DFT results

formula & symmetry & case & method & remark & result \\
\hline
RuInO4 & #14 & biaxially strained by +3% in the (001) plane & r²SCAN & - & atomic volume 12.2 Å3/atom \\
UAuSb2 & #129 & biaxially strained by +2% in the (001) plane & HSE & doubtful: the result may have an error that comes from the set-up or the analysis & largest local spin magnetic moment μ_spin 2.272 μB \\
Al2CS & P-4m2 & - & HSE & - & electron effective mass m* 0.26 m_e \\
Sc2VNiO6 & #14 & - & r²SCAN & - & density 4.872 g/cm³; mean nearest-neighbour (NN) spacing 1.956 Å; length of lattice vector a 5.002 Å; b 5.374 Å; c 8.980 Å; conventional unit-cell parameter β 123.4 ° \\